Calculated properties

1. KHP2O6 (space group P1): DFT (r2SCAN) ΔH_f -2.17 eV/atom